Calculated properties

According to r2SCAN+D4, KAgZn3O4 (space group Cm, no. 8) (remark: doubtful) has a hole mass (harmonic mean over directions) of 1.089 m_e.
At the hybrid DFT (HSE06) level, SrAu2SiS3Se (space group P1) shows a theoretical smallest direct gap of 2.869 eV, a hole mass (harmonic mean over directions) of 0.591 m_e, a shear modulus (Hill average) of 8.72 GPa, a Young's modulus (Hill average) of 22.99 GPa, a Poisson's ratio (Hill average) of 0.319 and a longitudinal speed of sound in a polycrystal of 2.432 km/s.